r2SCAN shifted to the HSE06 gap predicts that Al1 Mn1 S4 Y1 (space group Imma) has a n(0) of 2.38, an electronic dielectric constant of 5.67, a real refractive index (589 nm) of 2.53, an optical birefringence (λ → ∞) of 0.042, a birefringence Δn at 589 nm of 0.059 and a direct absorption onset at α = 1 μm⁻¹ of 2.54 eV. As measured, Bi12GeO20 (I23) has a refractive index of 2.6 (single crystal, at 633 nm). r2SCAN shifted to the HSE06 gap predicts that sillenite-type Bi₁₂GeO₂₀ has a n(0) of 2.32, an electronic dielectric constant of 5.39, a real refractive index (589 nm) of 2.42, an Abbe coefficient of 19, a direct absorption onset at α = 1 μm⁻¹ of 3.98 eV and a calculated absorption onset energy minus bandgap of 0.36 eV. r2SCAN shifted to the HSE06 gap predicts that KMgRhF6 (space group Imma) has a n(0) of 1.52, an electronic dielectric constant of 2.31, a real refractive index (589 nm) of 1.54, an optical birefringence (λ → ∞) of 0.070, a birefringence Δn at 589 nm of 0.093 and an Abbe coefficient of 32. r2SCAN+rVV10 shifted to the HSE06 gap predicts that Cl8 I3 Sb1 (space group P1̄) has a n(0) of 2.15, an electronic dielectric constant of 4.63, a real refractive index (589 nm) of 2.36, an optical birefringence (λ → ∞) of 0.569, a birefringence Δn at 589 nm of 0.783 and a direct absorption onset at α = 1 μm⁻¹ of 2.24 eV. r2SCAN shifted to the HSE06 gap predicts that In1 Na3 Sc2 Se6 (space group C2/m) has a n(0) of 2.54, an electronic dielectric constant of 6.46, a real refractive index (589 nm) of 2.85, an optical birefringence (λ → ∞) of 0.221, a birefringence Δn at 589 nm of 0.421 and a direct absorption onset at α = 1 μm⁻¹ of 2.39 eV. r2SCAN shifted to the HSE06 gap predicts that SmAsO4 (space group I41/a) has a n(0) of 1.87, an electronic dielectric constant of 3.51, a real refractive index (589 nm) of 1.90, an optical birefringence (λ → ∞) of 0.025, a birefringence Δn at 589 nm of 0.026 and an Abbe coefficient of 55. r2SCAN+U shifted to the HSE06 gap predicts that Na2NiRhF8 (space group Cmmm) has a n(0) of 1.63, an electronic dielectric constant of 2.66, a real refractive index (589 nm) of 1.60, an optical birefringence (λ → ∞) of 0.099, a birefringence Δn at 589 nm of 0.058 and a direct absorption onset at α = 1 μm⁻¹ of 1.51 eV. r2SCAN+rVV10 shifted to the HSE06 gap predicts that Bi2 S4 Sr1 (space group R3̄m) has a n(0) of 2.94, an electronic dielectric constant of 8.67, a real refractive index (589 nm) of 3.36, an optical birefringence (λ → ∞) of 0.229, a birefringence Δn at 589 nm of 0.330 and a direct absorption onset at α = 1 μm⁻¹ of 2.16 eV. r2SCAN+U shifted to the HSE06 gap gives Mn1 O8 P2 V1 (space group P2₁/m) a n(0) of 2.06, an electronic dielectric constant of 4.25, a real refractive index (589 nm) of 1.97, an optical birefringence (λ → ∞) of 0.254, a birefringence Δn at 589 nm of 0.894 and a direct absorption onset at α = 1 μm⁻¹ of 1.55 eV. r2SCAN shifted to the HSE06 gap predicts that Na1 Nb1 O3 (space group R3c) has a n(0) of 2.12, an electronic dielectric constant of 4.51, a real refractive index (589 nm) of 2.19, an optical birefringence (λ → ∞) of 0.089, a birefringence Δn at 589 nm of 0.099 and an Abbe coefficient of 23. r2SCAN shifted to the HSE06 gap predicts that O6 Os1 Sr2 Yb1 (space group P2₁/c) has a n(0) of 2.22, an electronic dielectric constant of 4.92, a real refractive index (589 nm) of 2.47, an optical birefringence (λ → ∞) of 0.133, a birefringence Δn at 589 nm of 0.404 and a direct absorption onset at α = 1 μm⁻¹ of 2.37 eV. r2SCAN shifted to the HSE06 gap predicts that Ca2BiH (space group P4/nmm) has a n(0) of 2.99, an electronic dielectric constant of 8.95, a real refractive index (589 nm) of 3.71, an optical birefringence (λ → ∞) of 0.031, a birefringence Δn at 589 nm of 0.195 and a direct absorption onset at α = 1 μm⁻¹ of 1.95 eV. r2SCAN+rVV10 shifted to the HSE06 gap predicts that C16H12O5Zn (space group P2/c) has a n(0) of 1.96, an electronic dielectric constant of 3.82, a real refractive index (589 nm) of 2.17, an optical birefringence (λ → ∞) of 0.651, a birefringence Δn at 589 nm of 1.005 and a direct absorption onset at α = 1 μm⁻¹ of 2.75 eV. r2SCAN+rVV10 shifted to the HSE06 gap gives C9H11N3O2S (space group Cc) a n(0) of 1.94, an electronic dielectric constant of 3.77, a real refractive index (589 nm) of 2.07, an optical birefringence (λ → ∞) of 0.133, a birefringence Δn at 589 nm of 0.243 and an Abbe coefficient of 7.7. r2SCAN+U shifted to the HSE06 gap predicts that Mg8 O16 V5 (space group P1) has a n(0) of 2.02, an electronic dielectric constant of 4.07, a real refractive index (589 nm) of 2.28, an optical birefringence (λ → ∞) of 0.250, a birefringence Δn at 589 nm of 0.765 and a direct absorption onset at α = 1 μm⁻¹ of 1.98 eV. r2SCAN+U shifted to the HSE06 gap predicts that B1 Ce1 Cr1 O5 (space group C2/c) has a n(0) of 2.31, an electronic dielectric constant of 5.32, a real refractive index (589 nm) of 2.57, an optical birefringence (λ → ∞) of 0.367, a birefringence Δn at 589 nm of 0.611 and a direct absorption onset at α = 1 μm⁻¹ of 1.99 eV.